Compound; Symmetry; Method; Plasma frequency [eV]; Rms Fermi velocity [×10⁵ m/s]; Resistivity times mean free path [×10⁻¹⁶ Ω m²]; Lowest plasma frequency [eV]; Highest plasma frequency [eV]; Resistivity times mean free path along best axis [×10⁻¹⁶ Ω m²]
CaIr2Al2; P4/mbm; r²SCAN; 4.74; 7.46; 16.8; 4.65; 4.91; 14.4
hexagonal ZrCuAuAl; P-6m2, hexagonal; r²SCAN; 3.00; 3.43; 21.9; 2.33; 3.29; 21.2